Calculated properties

An O atom (neighbours Ga at 1.86 Å (which has 4 O), Zn at 1.86 Å (4 O), Ga at 1.90 Å (4 O)) in InGaZnO₄ (amorphous, low density, 5.53 g/cm³) (pristine, quenched model 6, 1 eV broadening, energies calibrated against the measured ZnO peak) was studied in LAK with a full core hole on r2SCAN geometries (remark: such values missed their lab check; a learned potential made the glass), where its O K-edge absorption onset at a cross section of 0.25 Mb equals 532.24 eV, its normalized first moment of the O K-edge XAS spectrum over 528–548 eV equals 538.70 eV, its O K-edge XAS peak position (1st of 3 peaks) equals 534.2 eV, its photon energy of O K-edge absorption peak 2 of 3 equals 537.3 eV and its O K-edge XAS peak energy E_peak (3rd of 3) equals 543.6 eV.